DFT results

wurtzite ZnS containing 16.7 at.% magnesium relative to total cations, stress-free, one Zn40Mg8S48 SQS, homogeneous ferroelectric reversal along the path through the layered-hexagonal nonpolar reference
functional: DFT (PBEsol)
c-axis spontaneous polarization, half the polarization change on switching: 62.8 μC/cm²